Q: What does DFT-r2SCAN give for a (1 0 1) slab of tetragonal Mg-Pd-Sn compound Mg2PdSn2 (I41/amd, no. 141) (d_slab = 9.1 Å)?
A: The WF is 3.8 eV.

Q: What does HSE12s give for a (1 0 0) slab of tetragonal Ge2 La1 Pd1 Si1 (I4mm, no. 107) (d_slab = 4.4 Å)?
A: The WF is 4.3 eV.